Computed values

Crystal	Symmetry	Case	Functional	Result
KLaAs	Imm2	-	r2SCAN	distance from As to its farthest first-shell neighbor 3.504 angstrom
Ga4Al2P3As3	Pm	[100] axis strained uniaxially by +2.4%	r2SCAN	distance from As to its farthest first-shell neighbor 2.475 angstrom; average transverse strain -0.528 %
GaAl2PAs2	Imm2	-2% (100) biaxial strain	PBEsol	distance from As to its farthest first-shell neighbor 2.434 angstrom; εzz (z normal to the (100) plane) 1.337 %
Ag3AsS4	Pmn2_1	at p = 1 GPa	HSE06	distance from As to its farthest first-shell neighbor 2.184 angstrom; relative change in volume ΔV/V0 -1.996 %
InGa4P2As3	Imm2	-	HSE06	distance from As to its farthest first-shell neighbor 2.609 angstrom
BaGeAs2O8	C2/m	-1.6% (001) biaxial strain	r2SCAN	distance from As to its farthest first-shell neighbor 1.710 angstrom; εzz (z normal to the (001) plane) 0.892 %
C8H18As2O4	C2/m	at 2 GPa	HSE06+D3	distance from As to its farthest first-shell neighbor 1.508 angstrom; relative change in volume ΔV/V0 -12.83 %
In5GaAs2Sb4	Cm	+0.5% (010) biaxial strain	r2SCAN	distance from As to its farthest first-shell neighbor 2.711 angstrom; εzz (z normal to the (010) plane) -0.322 %
In4PAsSb2	Aem2	at p = 2 GPa	r2SCAN	distance from As to its farthest first-shell neighbor 2.634 angstrom; relative change in volume ΔV/V0 -3.486 %
In2BSbAs2	Imm2	-	r2SCAN	distance from As to its farthest first-shell neighbor 2.604 angstrom
Al5N3PAs	Imm2	+1% (010) biaxial strain	r2SCAN	distance from As to its farthest first-shell neighbor 2.361 angstrom
WAs2	C2/m	+1.2% (100) biaxial strain	r2SCAN	distance from As to its farthest first-shell neighbor 2.969 angstrom; εzz (z normal to the (100) plane) -0.791 %
Y6As2SbBi3	C2/m	[100] axis strained uniaxially by -4.5%	r2SCAN	distance from As to its farthest first-shell neighbor 2.994 angstrom; average transverse strain 0.853 %
Ga3Al2AsNP3	C222_1	+1.5% (001) biaxial strain	r2SCAN	distance from As to its farthest first-shell neighbor 2.474 angstrom; εzz (z normal to the (001) plane) -1.420 %
Ta3Nb2VAs3P3	C2	[001] axis strained uniaxially by +4.5%	r2SCAN	distance from As to its farthest first-shell neighbor 2.687 angstrom; average transverse strain -1.056 %
In3PAsSb	Pm	+2% (001) biaxial strain	r2SCAN	distance from As to its farthest first-shell neighbor 2.727 angstrom; εzz (z normal to the (001) plane) -1.122 %